Simulation summary

When the B(Ga)–Ga(As) complex in zincblende gallium monoarsenide (charge -1, spin 1/2, about Cs symmetry, nucleus: As with 4 Ga at 2.46 Å, 8.01 Å from the atom with the most spin, mean of 2 alike) is calculated with hybrid DFT (HSE06) (remark: the isotropic part lacks core polarization; in a test radical the isotropic part was over 25% off the all-electron value), the isotropic ⁷⁵As hyperfine coupling a is 14.7 MHz and the axial ⁷⁵As hyperfine coupling b (A∥ = a + 2b) is 7.99 MHz.